We ran HSE06 on a (1 1 0)-oriented Pb3Sn2Se2Te3 surface (C2/m, No. 12) (8.3 Å film) (remark: doubtful: it includes the strain energy of another functional's geometry) and found that its surface energy per unit area is 0.3 J/m².
When a (0 0 1)-oriented FeSi-type PdGa surface (12.2 Å film) is calculated with PET-OMat-S (machine-learned potential), the surface energy per unit area is 1.0 J/m².
We ran HSE06 on a (0 1 0)-oriented MoNiB2 surface (P2_1/m, No. 11) (6.0 Å film) (remark: doubtful: it includes the strain energy of another functional's geometry) and found that its surface energy per unit area is 3.4 J/m².
We ran PBEsol on a (0 1 0)-oriented Pb2HgS2I2 surface (C2/m, No. 12) (4.4 Å film) and found that its surface energy per unit area is 0.2 J/m².
We ran r2SCAN on a (10-10)-oriented Sc2RhGa3 surface (P6_3/mmc, No. 194) (13.6 Å film) and found that its surface energy per unit area is 1.3 J/m².
We ran HSE06 on a (1 0 0)-oriented Ir2Sn3 surface (C2/c, No. 15) (9.9 Å film) (remark: doubtful: it includes the strain energy of another functional's geometry) and found that its surface energy per unit area is 1.1 J/m².
We ran PBEsol on a (11-20)-oriented Ti3Ru4Zn surface (R-3m, No. 166) (4.3 Å film) and found that its surface energy per unit area is 2.6 J/m².
When the (100) surface of TaIr5 (Cmmm) (7.7 Å film) is calculated with r2SCAN+SOC (remark: doubtful: it includes the strain energy of another functional's geometry), the surface energy per unit area is 3.4 J/m².
When a (1 0 0)-oriented K2CdCl4 surface (C2/m, No. 12) (17.2 Å film) is calculated with r2SCAN+D3(BJ), the surface energy per unit area is 0.3 J/m².
When the (100) surface of Zr5MnSb2 (I4/mcm) (11.0 Å film) is calculated with SevenNet-0 (machine-learned potential), the surface energy per unit area is 1.1 J/m².
We ran HSE06 on the (100) surface of HfPtPdCu (I-4m2) (9.9 Å film) (remark: doubtful: it includes the strain energy of another functional's geometry) and found that its surface energy per unit area is 2.2 J/m².
We ran PBEsol on a (1 1 0)-oriented CaYAuSn surface (F-43m, No. 216) (5.2 Å film) and found that its surface energy per unit area is 0.7 J/m².